crystal & symmetry & method & result \\
\hline
La2ScAlO6 & P2_1/c, No. 14 & r²SCAN & ΔE_f -3.71 eV atom⁻¹ \\
Mg3In2Sn3 & C2, No. 5 & r²SCAN & hyperbolic spectral bandwidth Δ(ħω) 0.00 eV; average interband contribution to Im(ε) in the 800–2500 nm range 91 \\
Fe2Co & P-1 & r²SCAN & Fe–Co nearest-neighbor distance 2.44 Å; nearest-neighbour Fe–Fe distance 2.46 Å \\
bromobenzeneboronic acid (C6H6BBrO2) & P-1, No. 2 & r²SCAN+rVV10 & bulk modulus 12 GPa \\